r2SCAN meta-GGA gives La$_{3}$CaSi$_{8}$ [P$\bar{4}$m2] a ρλ product along the least favorable axis of 28.1 ×10⁻¹⁶ Ω m².